First-principles data

ωB97M-V//ωB97X-D3(BJ) predicts that the polar dissociation of an isolated Zr(NH₂)₂ molecule to Zr(NH₂)⁺ and NH₂⁻ by electron impact (remark: not checked against measurements; a ground state's spin is unsure; spin-contaminated) has a reaction threshold energy from thermochemistry at 0 K of 9.64 eV.
PBE0-D3(BJ)//ωB97X-D3(BJ) gives the gas-phase dissociative ionization e⁻ + GeMeBr → GeBr⁺ + CH3 + 2 e⁻ (remark: not checked against measurements) a reaction threshold energy from thermochemistry at 0 K of 9.97 eV.
r²SCAN-D4//ωB97X-D3(BJ) predicts that the gas-phase dissociative ionization e⁻ + Se(SiMe3)Cl → Se(SiMe3)⁺ + Cl + 2 e⁻ (remark: not checked against measurements) has a reaction threshold energy from thermochemistry at 0 K of 11.02 eV.
B2GP-PLYP-D3(BJ)//ωB97X-D3(BJ) gives the gas-phase ion-pair formation e⁻ + BMe2(OH) → BMe(OH)⁺ + CH3⁻ + e⁻ (remark: not checked against measurements) a reaction threshold energy from thermochemistry at 0 K of 10.50 eV.
PBE0-D3(BJ)//ωB97X-D3(BJ) predicts that the gas-phase dissociative electron attachment e⁻ + RhF(NH2) → Rh(NH2)⁻ + F (remark: not checked against measurements; a ground state's spin is unsure) has a reaction threshold energy from thermochemistry at 0 K of 3.47 eV.
r²SCAN-D4//ωB97X-D3(BJ) gives the gas-phase dissociative electron attachment e⁻ + ZrCl3(NC4H8) → ZrCl3 + NC4H8⁻ (ligand: pyrrolidino) (remark: not checked against measurements) a reaction threshold energy from thermochemistry at 0 K of 3.19 eV.
B2GP-PLYP-D3(BJ)//ωB97X-D3(BJ) predicts that the gas-phase dissociative ionization e⁻ + SnMe(OH)2 → SnMe(OH) + OH⁺ + 2 e⁻ (remark: not checked against measurements) has a reaction threshold energy from thermochemistry at 0 K of 15.30 eV.
PBE0-D3(BJ)//ωB97X-D3(BJ) gives the gas-phase EI fragmentation pathway Sn(O)H + e⁻ → SnO + H⁺ + 2e⁻ (remark: not checked against measurements) a reaction threshold energy from thermochemistry at 0 K of 14.52 eV.
r²SCAN-D4//ωB97X-D3(BJ) predicts that the gas-phase dissociative ionization e⁻ + SiH2(C2H4) → SiH(C2H4)⁺ (rearranged) + H + 2 e⁻ (remark: not checked against measurements) has a reaction threshold energy from thermochemistry at 0 K of 10.80 eV.
B2GP-PLYP-D3(BJ)//ωB97X-D3(BJ) predicts that the gas-phase dissociative ionization e⁻ + AlMe3(NCMe) → AlMe2(NCMe)⁺ + CH3 + 2 e⁻ (NCMe: acetonitrile) (remark: not checked against measurements) has a reaction threshold energy from thermochemistry at 0 K of 8.10 eV.
PBE0-D3(BJ)//ωB97X-D3(BJ) gives the gas-phase dissociative electron attachment e⁻ + hmds → (CH3)3SiN + SiMe3⁻ (parent molecule: bis(trimethylsilyl)aminyl radical) (remark: not checked against measurements) a reaction threshold energy from thermochemistry at 0 K of 3.54 eV.
ωB97M-V//ωB97X-D3(BJ) gives the gas-phase dissociative electron attachment e⁻ + GeCp(OH) → Ge(OH) + Cp⁻ (remark: not checked against measurements) a reaction threshold energy from thermochemistry at 0 K of 0.99 eV.
PBE0-D3(BJ)//ωB97X-D3(BJ) predicts that the gas-phase dissociative electron attachment e⁻ + MgMe(OH) → Mg(OH)⁻ + CH3 (remark: not checked against measurements) has a reaction threshold energy from thermochemistry at 0 K of 1.48 eV.
PBE0-D3(BJ)//ωB97X-D3(BJ) gives the gas-phase electron-impact dissociative ionization e + CoCl₂(OH₂) → CoCl₂⁺ + H₂O + 2e (remark: not checked against measurements) a reaction threshold energy from thermochemistry at 0 K of 11.08 eV.
ωB97M-V//ωB97X-D3(BJ) gives the process MoHCl₂(g) + e⁻ → MoHCl⁺(g, rearranged) + Cl(g) + 2e⁻ (remark: not checked against measurements) a reaction threshold energy from thermochemistry at 0 K of 11.99 eV.
ωB97M-V//ωB97X-D3(BJ) gives the gas-phase ion-pair formation e⁻ + GeClI → GeCl⁺ + I⁻ + e⁻ (remark: not checked against measurements) a reaction threshold energy from thermochemistry at 0 K of 7.03 eV.
r²SCAN-D4//ωB97X-D3(BJ) predicts that dissociative attachment (e + TeS → Te + S⁻, gas phase) (remark: not checked against measurements) has a reaction threshold energy from thermochemistry at 0 K of 1.39 eV.
PBE0-D3(BJ)//ωB97X-D3(BJ) predicts that the gas-phase dissociative ionization e⁻ + Nb(OEt)2 → Nb(OEt)⁺ + OEt + 2 e⁻ (remark: not checked against measurements; a structure keeps a stray imaginary mode) has a reaction threshold energy from thermochemistry at 0 K of 11.02 eV.
ωB97M-V//ωB97X-D3(BJ) gives the gas-phase DEA reaction MoHF₂ + e⁻ → MoHF + F⁻ (remark: not checked against measurements) a reaction threshold energy from thermochemistry at 0 K of 2.04 eV.
r²SCAN-D4//ωB97X-D3(BJ) gives the gas-phase dissociative electron attachment e⁻ + CF3CH=CHF → CF3 + CHF=CH⁻ (parent molecule: (E)-1,3,3,3-tetrafluoropropene) (remark: not checked against measurements) a reaction threshold energy from thermochemistry at 0 K of 3.04 eV.
r²SCAN-D4//ωB97X-D3(BJ) predicts that the gas-phase dissociative electron attachment e⁻ + MoCpMe(CO) → MoMe(CO)⁻ + Cp (remark: not checked against measurements; a ground state's spin is unsure) has a reaction threshold energy from thermochemistry at 0 K of 2.84 eV.
r²SCAN-D4//ωB97X-D3(BJ) predicts that the gas-phase DI channel e⁻ + CoCl₂(NH₃) → 2e⁻ + CoCl(NH₃)⁺ + Cl (remark: not checked against measurements) has a reaction threshold energy from thermochemistry at 0 K of 11.15 eV.
ωB97M-V//ωB97X-D3(BJ) gives the gas-phase EI fragmentation pathway TaCl₅(AsH₃) + e⁻ → TaCl₄(AsH₃) + Cl⁺ + 2e⁻ (remark: not checked against measurements) a reaction threshold energy from thermochemistry at 0 K of 16.54 eV.
ωB97M-V//ωB97X-D3(BJ) gives the gas-phase dissociative ionization e⁻ + CFBr → CF⁺ + Br + 2 e⁻ a reaction threshold energy from thermochemistry at 0 K of 11.75 eV.